According to SevenNet-l3i5 (machine-learned potential), the neutral I vacancy (Vac(I)) (next to 1 Mg and 2 V) in a sheet of I4MgV (36-atom simulation cell, with respect to the elemental phases) has a formation energy of 2.43 eV.
According to hybrid DFT (HSE06), the neutral Ag vacancy (V(Ag)) (13-fold site) in Ag7Pd2 (P-62m, No. 189) (27-atom host supercell, Ag-rich regime) (remark: doubtful: it includes the strain energy of another functional's geometry) has a formation energy of 1.15 eV.
According to DFT-PBEsol, a neutral Zr antisite on the Mg site (Zr(Mg)) in Mg2Pd3Zr3 (P6_3/mcm, No. 193) (32-atom simulation cell, with respect to the elemental phases) has a formation energy of 0.73 eV.
According to N12, a neutral Nb antisite on the Rh site (Nb(Rh)) in CoGaNbRh (I-4m2, No. 119) (32-atom simulation cell, with respect to the elemental phases) (remark: doubtful: it includes the strain energy of another functional's geometry) has a formation energy of 1.84 eV.
According to PET-OMat-S (machine-learned potential), the neutral Hf vacancy (V(Hf)) in CrHfN4Zr2 (I-4m2, No. 119) (32-atom simulation cell, with respect to the elemental phases) has a formation energy of 2.95 eV.
At the hybrid DFT (HSE06) level, the neutral Cl vacancy (V(Cl)) (site 1 of 2) in BrCl2IMn2 (Cm, No. 8) (24-atom simulation cell, with respect to the elemental phases) (remark: doubtful: it includes the strain energy of another functional's geometry) shows a formation energy of 4.28 eV.
According to DFT-PBEsol, the neutral Pb vacancy (V(Pb)) (next to 4 Se and 2 Te) in Pb6SSe2Te3 (P1, No. 1) (24-atom simulation cell, with respect to the elemental phases) has a formation energy of 2.00 eV.
According to SG4, the neutral Ge vacancy (V(Ge)) (6-fold site) in Ge3NiSr (I4mm, No. 107) (25-atom simulation cell, with respect to the elemental phases) (remark: doubtful: it includes the strain energy of another functional's geometry) has a formation energy of 1.86 eV.
At the DFT (LDA) level, the neutral Ir vacancy (Vac(Ir)) in GeIrV6 (Pm-3, No. 200) (32-atom simulation cell, with respect to the elemental phases) (remark: doubtful: it includes the strain energy of another functional's geometry) shows a formation energy of 5.36 eV.
At the DFT (LDA) level, the neutral Ga vacancy (V(Ga)) in Ca2Ga6La (P-31m, No. 162) (54-atom simulation cell, with respect to the elemental phases) (remark: doubtful: it includes the strain energy of another functional's geometry) shows a formation energy of 2.01 eV.
At the hybrid DFT (HSE06) level, a neutral Fe antisite on the C site (Fe(C)) in CFe2Ge2ScY (Cm, No. 8) (28-atom simulation cell, with respect to the elemental phases) (remark: doubtful: it includes the strain energy of another functional's geometry) shows a formation energy of 3.88 eV.
At the SOGGA level, the neutral Ag vacancy (V(Ag)) (site 2 of 3) in Ag5F6 (C2/m, No. 12) (33-atom host supercell, Ag-rich regime) (remark: doubtful: it includes the strain energy of another functional's geometry) shows a formation energy of 0.17 eV.